First-principles data

CHCF(ads) on Ir(100)
functional: rev-vdW-DF2
nearest surface Ir distance from adsorbate C: 2.10 Å
C-H bond length of the adsorbed species: 1.10 Å
C–C bond distance in the adsorbate: 1.45 Å
C-F bond length of the adsorbed species: 1.36 Å